Al10WTa (P312) by SevenNet-l3i5 (machine-learned potential) -> lowest zone-centre optic mode frequency (negative when imaginary) 75.20 cm⁻¹